- HfO2:Al,P (9.38 and 9.38 cat%, respectively) in the monoclinic P21/c phase, stress-free, one quasi-random Hf26Al3P3O64 cell: DFT (LDA) (remark: not checked against measurements) mean optical permittivity 4.63
- a Si dangling bond (backed by three O) near the interface of SiO2 on Si(001), 3.1 Å into the amorphous SiO2 from interface 1, total charge 0, reaction: Si-Cl + H2O → Si-OH + HCl: HISS (remark: one path at one site in one model; the reactants have a lower arrangement; not checked against measurements) energy of the initial state relative to the neutral passivated site alone and H2O in the gas 0.36 eV
- bare Cu(111), O atom (bonded to C and Sn, and to Cu of the surface; one of 2 alike) of intact adsorbed Sn(OMe)4, coverage 1.14 per nm²: RPBE ΔSCF on r²SCAN+rVV10 geometries (remark: not checked against measurements; partly dissociated, with a bond stretched by over 18%) core-level O 1s binding-energy shift (relative to O bonded to C and Sn in gaseous Sn(OMe)4, after adding the adsorbate-free surface's work function) -2.19 eV
- strontium-doped ZrO2 in the polar Pca2_1 phase, Sr on 6.25% of cation sites with compensating V_O on 3.12% of O sites, (001) film at 0% biaxial strain, one quasi-random Zr30Sr2O62 cell, lowest unconstrained path found for polarization reversal in 32 formula units: DFT-PBEsol (remark: not checked against measurements) switching barrier 26.0 meV per formula unit
- third transition state in the aqueous cleavage of the Si-O bond of SiF3-OH by H3PO4 with H3O⁺, 3 further explicit waters, etchant at 1 mol/L, its parts already together, associative path; at this point: Si-O breaks and H transfer: B3LYP-D4/C-PCM Si-O distance (bond to the leaving group) 2.394 Å, magnitude of the imaginary frequency 98 cm-1
- β-Si3N4(0001) (6.0 OH/nm², 6.0 NH/nm²), N atom (in C10H31N5Ta, which has no bond to the surface; bonded to 2 C and Ta; one of 4 alike) of reacted Ta(NMe2)5 (turned into C10H31N5Ta (with H from the slab, with no bond to the surface)), coverage 0.67 per nm²: HSE06 ΔSCF on r²SCAN+rVV10 geometries (remark: not checked against measurements; the surface is metastable, as it has a lower form; other products may be lower) core-level N 1s binding-energy shift (relative to N bonded to 2 C and Ta in gaseous Ta(NMe2)5, a mean over 5 such atoms) 1.64 eV
- interstitially incorporated Li in amorphous GeS2, charge +1, mean over cells: DFT-r2SCAN (remark: a learned potential made the glass) Bader charge of Li (at the transition state of migration) 0.92 e, net spin moment (at the transition state of migration) 0.0 μB, distance from Li to its nearest atom (at the transition state of migration) 2.50 Å, strain energy of the glass (at the transition state of migration) 0.06 eV
- F-terminated amorphous SiO2 (4.1 F nm⁻²), N atom (bonded to 2 C and Hf; N-C 1.45 to 1.46 Å, N-Hf 2.09 Å) of intact adsorbed HfCp(NMe2)3, coverage 0.69 per nm²: PBEsol ΔSCF on r²SCAN+rVV10 geometries (remark: not checked against measurements; one small patch, and a learned potential made the glass; the surface is metastable, as it has a lower form) core-level N 1s binding-energy shift (relative to N bonded to 2 C and Hf in gaseous HfCp(NMe2)3, a mean over 3 such atoms) 0.41 eV
- non-crystalline SrTiO3, reaction Ti-O + NH3 → Ti-NH2 + H-O of one molecule with one Ti-O bond, at one 1.78 Å bond picked as typical, with the attacked Ti bonded to 4 O, and the leaving O to 1 Ti and 3 Sr at angles of 99°, 108° and 133° to the bond: r²SCAN+rVV10 (remark: barely checked against measurements; a learned potential made the glass; other bonds change too; probably about 0.2 eV too low, to judge by coupled cluster on molecules; the search is unsure in glasses with a metal; the attacked bond doesn't fully break) transition-state energy (relative to the free gas and the empty glass) 1.81 eV
- H2O* → OH* + H* on Cp-precovered Ru(10-15) (1.8 Cp/nm²), 1.69 nm² cell: optB88-vdW//rev-vdW-DF2 (remark: the same calculation in rev-vdW-DF2 missed its lab check on clean surfaces' barriers; any barrier to entering the layer is left out) energy of the transition state relative to the gas-phase reactant -0.03 eV
- nonpolar orthorhombic Pbcn ZrO2 co-doped with 6.25% Sc on the cation sublattice and 3.12% Cl on the anion sublattice, stress-free, one quasi-random Zr30Sc2O62Cl2 cell: r²SCAN+rVV10 volume per cation site 37.15 Å³
- reaction Al(EtCp)Cl2* → Al(EtCp)Cl* + Cl* on Al-terminated NiAl(100): r²SCAN+rVV10//rev-vdW-DF2 (remark: the same calculation in rev-vdW-DF2 missed its lab check; an adsorbate's ring lies on the surface, and has nearly left its metal) activation barrier from the adsorbed reactant 0.54 eV
- clean monoclinic HfO2(-111) surface, reacted PCl3 (split into Cl2P (on Hf and O) and Cl (on Hf)), coverage 0.76 per nm²: r²SCAN on r²SCAN+rVV10 geometries (remark: other products may be lower) shift of the vacuum level by the adsorbate (relative to the adsorbate-free surface) 0.08 eV
- MoO2Cl2* → MoO2Cl* + Cl* over Si-terminated Mo3Si(110) in the presence of 3.7 N(CH3)2 per nm², 1.35 nm² cell: r²SCAN+rVV10//rev-vdW-DF2 (remark: the same calculation in rev-vdW-DF2 missed its lab check on clean surfaces' barriers; the layer rearranges into a higher form than its reference, and a lower one may exist; the search may have missed a lower arrangement of the layer) activation barrier from the adsorbed reactant 0.66 eV, energy of the transition state relative to the gas-phase reactant -2.40 eV, energy of the transition state less that on the clean surface, both relative to the gas 0.49 eV
- amorphous In-Ga mixed oxide with a molar In-to-Ga ratio of 1:2, In atom (neighbours O at 2.08, 2.12, 2.19, 2.21, 2.21 and 2.45 Å; nearest metal Ga at 3.28 Å; 5.79 Å from the defect) at an O vacancy holding one H (charge 0; as H on metal; the missing O was bonded to 1 In and 2 Ga; nearest metals Ga at 1.7 Å, Ga at 1.9 Å, Ga at 3.0 Å, Ga at 3.2 Å and In at 3.3 Å): HSE06 on r²SCAN geometries (remark: not checked against measurements; a learned potential made the glass; it may ionize in a larger cell; this method's Ga and In couplings were 30 to 70% too small in two measured radicals; the isotropic part lacks core polarization; this form is never the stable one in HSE06) isotropic ¹¹⁵In hyperfine coupling 107 MHz, principal ¹¹⁵In hyperfine value (smallest in size) 105 MHz, principal ¹¹⁵In hyperfine value (middle in size) 105 MHz, principal ¹¹⁵In hyperfine value (largest in size) 110 MHz
- amorphous InGaZnO_x (In/Ga/Zn molar ratio 10/1/1), O atom (bonded to 2 In and 1 Ga; 2.89 Å from the defect) at an O vacancy with one H 2.5 Å away (charge -1; as H on metal; the missing O was bonded to 2 In and 1 Ga; the metals nearest to the vacant site are In at 1.4 Å, Ga at 1.6 Å, In at 2.2 Å, In at 3.2 Å and In at 3.5 Å): DFT-r2SCAN (remark: such values missed their lab check; a learned potential made the glass; metals trap two of the electrons, and in HSE06 such forms are almost never as stable as charge +1) quadrupole coupling C_Q of ¹⁷O 4.94 MHz, field-gradient asymmetry η 0.31